Simulation summary

rev-vdW-DF2 run on SiMe3(OH) adsorbed on bare Rh(111), coverage 1.01 per nm², intact finished: shortest O-Rh bond length between adsorbate and surface = 2.23 angstrom